DFT results

## KNbO3 (Pm-3m), -0.5% uniaxial strain along [001]
r2SCAN meta-GGA results
remark: doubtful: two programs disagree under PBEsol
k (193 nm): 0.269

## PbCdSe₂ (Pmc2₁)
DFT (PBEsol) results
k (193 nm): 1.782

## BaHfN₂O₈ (P3̄m1)
DFT (PBEsol) results
k (193 nm): 0.988

## KSrBi (P4/nmm)
DFT-LDA results
k (193 nm): 0.964

## AuAlS2 (R3m)
DFT (PBEsol) results
k (193 nm): 2.159

## LiO₂I (C2/c)
DFT (PBEsol) results
k (193 nm): 1.173

## WIrCu (I4mm)
r2SCAN meta-GGA results
remark: doubtful: two programs disagree under PBEsol
k (193 nm): 2.854

## CuAlTiSe4 (I-4)
DFT (PBEsol) results
k (193 nm): 1.386